NbIBr2Cl (Immm, no. 71) was studied in DFT-HSE06, where its theoretical minimum vertical gap between the valence and conduction bands equals 1.60 eV. NbMo4SiB2 (I4/mcm) was studied in DFT-r2SCAN, where its volumetric mass density equals 8.50 g/cc, its cohesive energy Ec equals 6.23 eV/atom and its electronic density of states at the Fermi level N(EF) equals 0.54 per eV per atom. Within DFT-r2SCAN, BaFeNiAs2 (P4/nmm, no. 129) is found to have a largest atomic magnetic moment of 2.91 μB, a saturation magnetization of 0.00 T, a magnitude of the spin polarisation of the Fermi-level density of states of 0.0 % and an energy by which FM order is favored over the best competing order of -236 meV per magnetic atom. Li2SrCaN2 (P-4m2) was studied in DFT-HSE06, where its theoretical Eg equals 1.7 eV. Ti3P (Cmcm, no. 63) was studied in DFT-r2SCAN, where its enthalpy of formation equals -0.9 eV/atom. TlMgPS4 (I222, no. 23) was studied in DFT-HSE06, where its theoretical minimum vertical gap between the valence and conduction bands equals 3.83 eV. double perovskite Cs2CuInBr6 was studied in HSEsol, where its magnetization M equals 0.0 μB/atom. Within DFT-r2SCAN, PbHgF3 (Cmce) is found to have a V/N of 17 Å^3/atom.